DFT results

| Formula | System | Theory | Remark | Activation barrier (from the adsorbed state) [eV] | Transition-state energy (relative to the separated reactants) [eV] | Reverse barrier (from an intermediate) [eV] | Overall barrier (largest rise from any state to a later one, desorption included) [eV] |
|---|---|---|---|---|---|---|---|
| α-cristobalite SiO2(101) with 4.9 single silanols per nm² | reaction O-AlCl(OH)* + H2O → O-Al(OH)2* + HCl (co-reactant's ligand exchange; following O-H* + AlCl3 → O-AlCl2* + HCl and then O-AlCl2* + H2O → O-AlCl(OH)* + HCl; the grafted Al is bonded to one O and one OH of the surface), 1.63 nm² cell | RPBE//r²SCAN+rVV10 | r2SCAN+rVV10 missed its lab check on barriers; a higher saddle may lie on the way | 0.88 | 0.40 | 0.58 | 0.88 |